1. Rb4H3I (Pm-3m, cubic): DD-PBE0 computed electronic band gap 5.2 eV
2. ThOsH6 (R-3m, rhombohedral), (10-10) biaxial strain, ε = +2%: r2SCAN c-axis length 11.86 Å, calculated density 9.971 g/cm^3, mean NN distance 1.788 Å, shortest Os nearest-neighbour distance 1.686 Å, longest Os–neighbour distance in the first coordination sphere 1.687 Å, lattice strain Δd/d0 of the (10-10) planes -1.151 %
3. Sn7C (Pmm2): PBEsol heat of formation 0.4 eV atom⁻¹
4. ordered In0.2Ga0.4Al0.4As (I-4m2, tetragonal): GFN1-xTB (tight binding) volume 23 A^3/atom
5. IrSbTe (P213, cubic): M11 computed electronic band gap 5.6 eV
6. Y5Mg (P-6m2, hexagonal): optB86b-vdW near-Fermi-level density of states (DOS, window half-width ≈ 0.2 eV) 1.789 states/eV per atom
7. ZrP2O6F2 (P-3m1, trigonal), (0001) biaxial strain, ε = +2%: LDA E(ε) − E(0) 6.077 meV atom⁻¹, mean biaxial stress (tension positive) 3.777 GPa
8. CsNdSe2 (R-3m, rhombohedral): HSE06 largest on-site spin moment 3.006 μB
9. LiO8 (C2, monoclinic): r2SCAN heat of formation -0.2 eV atom⁻¹
10. ordered Zn0.2Cd0.2Hg0.6S0.2Te0.8 (Cm, monoclinic): LDA heat of formation -0.2 eV atom⁻¹
11. Ca2InSbO6 (C2/m, monoclinic), under biaxial strain of +1.6% in the (100) plane, other dimensions fixed: PBEsol E(ε) − E(0) 7.179 meV atom⁻¹, mean biaxial stress (tension positive) 5.458 GPa
12. Hf2SnN (P63/mmc, hexagonal), in the unit cell of Hf2GeN: SevenNet-0 (machine-learned potential) (remark: without LO-TO splitting) highest optical phonon frequency at Γ 475 1/cm
13. PbZn3S3Te (P3m1, trigonal): GW (G₀W₀@HSE06) computed min. direct gap 1.744 eV
14. Fe3PbSn2 (P6/mmm, hexagonal): HSE06 (remark: not the ground state; doubtful) volume 20 A^3/atom
15. Pd2In (P-1): r2SCAN+SOC near-Fermi-level density of states (DOS, window half-width ≈ 0.4 eV) 0.311 states/eV per atom
16. B2 YZn (Pm-3m), at 2 GPa: LDA+SOC near-Fermi-level density of states (DOS, window half-width ≈ 0.2 eV) 1.186 states/eV per atom, mean magnitude of the group velocity on the Fermi surface 2.721 10⁵ m/s